Simulation summary

We ran DFT-PBEsol on Hf2Zn2SO5 (P1) and found that its formation energy is -2.36 eV/atom.

When Cs2KRbAu4Se4 (Imm2) is calculated with PET-MAD-S 1.6 (machine-learned potential), the formation energy is -0.86 eV/atom.

We ran DFT-HSE06 on Ba6Se3TeS2 (C2/m) and found that its formation energy is -2.24 eV/atom.

We ran DFT-HSE06 on TaW3B4 (Pmm2) (remark: doubtful: it includes the strain energy of another functional's geometry) and found that its formation energy is -0.52 eV/atom.